{"compound": "CaZn2AlSi", "space_group": "Imm2, No. 44", "method": "r2SCAN-L", "density of electronic states g(E) within roughly 0.2 eV on either side of the Fermi level [states/eV per atom]": 0.201}
{"compound": "tellurium", "space_group": "Pm-3m, No. 221", "system": "at 1.5 GPa", "method": "LDA", "density of electronic states g(E) within roughly 0.2 eV on either side of the Fermi level [states/eV per atom]": 0.534, "average Fermi velocity [10⁵ m/s]": 16.33, "intraband plasma frequency ωp (isotropic average) [eV]": 11.16, "bulk resistivity × MFP, directional mean [10⁻¹⁶ Ω m²]": 6.461}
{"compound": "ZrNbTiN3", "space_group": "P6322, No. 182", "method": "MACE-MPA-0 (machine-learned potential)", "volume [Å^3/atom]": 11.2}
{"compound": "Cu2ZrCl6", "space_group": "R-3", "method": "r²SCAN", "remark": "doubtful", "harmonic average of the effective mass of holes over crystal directions [m_0]": 2.382}